First-principles data

harmonic transition-state theory on r2SCAN+rVV10//rev-vdW-DF2 gives the reaction N2H4* → 2 NH2* on Ru(0001) precovered with 1.3 chd per nm² (1.59 nm² cell, chd: 1,3-cyclohexadiene) (remark: the same calculation in rev-vdW-DF2 missed its lab check on clean surfaces' barriers; the search may have missed a lower arrangement of the layer) a log10 of the forward rate constant in s⁻¹ (200 °C) of 8.3, a log10 of the forward rate constant in s⁻¹ (300 °C) of 9.2, a log10 of the forward rate constant in s⁻¹ (400 °C) of 9.8 and a log10 of the backward rate constant in s⁻¹ (300 °C, per site at unit coverages) of -8.1.
harmonic transition-state theory on optB88-vdW//rev-vdW-DF2 predicts that the reaction H2* → 2 H* on Ni-terminated δ-Ni2Si(100) (axes b < a < c) precovered with 13.4 Si per nm² (A = 1.05 nm²) (remark: the same calculation in rev-vdW-DF2 missed its lab check on clean surfaces' barriers) has a log10 of the forward rate constant in s⁻¹ (200 °C) of 1.9, a log10 of the forward rate constant in s⁻¹ (300 °C) of 3.2, a log10 of the forward rate constant in s⁻¹ (400 °C) of 4.2 and a log10 of the reaction probability per collision from the gas (300 °C) of -8.1.